crystal & space group & system & theory & remark & result \\
\hline
w-Al0.67Sc0.33N:Ga with Ga at 16.7% of cation sites & - & (0001) thin film under -2% biaxial strain, one quasirandom Al24Sc16Ga8N48 supercell & DFT (LDA) & not checked against measurements & c-axis longitudinal acoustic velocity with piezoelectric stiffening 8.48 km s⁻¹ \\
cubic Al (aluminium) & Fm-3m & Sb substituting for Al at the (111) coherent twin boundary, with respect to the same site in the bulk & PBEsol on rescaled r2SCAN geometries (VASP) & not checked against measurements & relative energy of the site with local hexagonal stacking at a distance of 0.0 Å from the middle of the fault -0.103 eV; relative energy of the site with local cubic stacking at a distance of 2.3 Å from the middle of the fault -0.026 eV \\